DFT results

compound, space group, functional, result
monoclinic Ac₂TiVS₆, P2₁/c, DFT-r2SCAN, AFM ordering temperature (TN) 54 K; mean-field estimate of the ordering temperature 80 K; paramagnetic Curie–Weiss temperature -140 K; energy span of the magnon dispersion 20 meV; speed of the fastest magnons 14 km s⁻¹; min. magnon speed 6.6 km s⁻¹
orthorhombic Fr₂CuI₅, Fmmm, r²SCAN+rVV10, E_f -0.90 eV/atom
monoclinic ordered Sr₀.₅Ca₀.₅Bi₂, Pm, r²SCAN+rVV10, ε2 at 3 eV excluding the intraband (Drude) term 10; ε2 at 5 eV excluding the intraband (Drude) term 5.3
tetragonal Sr₂Pd₃AuSn₄, P4̄m2, DFT-r2SCAN, colour parameter L* 83; a* value -1; CIE b* 13; C* 13